DFT results

LiPdO6Cl (P312), neutral interstitial H (H_i), 27-atom simulation cell
functional: PBE
M_tot per cell: 1 μ_B
largest local magnetic moment (spin contribution): 0.163 μ_B

Si3C (R3m)
functional: PET-MAD-S 1.6 (machine-learned potential)
volume per atom: 14.6 Å³ per atom

alpha-antimony telluride
functional: r2SCAN+D3(BJ)
unit cell dimension a: 4.280 Å
c: 30.92 Å
experimental value: a = 4.25, c = 30.4 Å (tetradymite type, hexagonal axes)

MgCd2Hg3Te6 (P3m1), neutral Cd vacancy (site 2 of 2), 36-atom cell
functional: PBEsol
calculated energy separation between the highest filled and lowest empty states: 0.000 eV